Computed values

## AgBSe2 (space group I-42d)
r2SCAN with HSE06 band edges results
n-type pinning energy below the conduction band minimum: 2.06 eV

## Pb2SmAl3O8 (space group Pn-3m)
r2SCAN with HSE06 band edges results
n-type pinning energy below the conduction band minimum: 0.92 eV

## K2TeO3 (space group P-3)
r2SCAN with HSE06 band edges results
n-type pinning energy below the conduction band minimum: 0.79 eV

## Sn(SeO<sub>3</sub>)<sub>2</sub> (tin(IV) selenite) (space group #14)
r2SCAN with HSE06 band edges results
n-type pinning energy below the conduction band minimum: 0.75 eV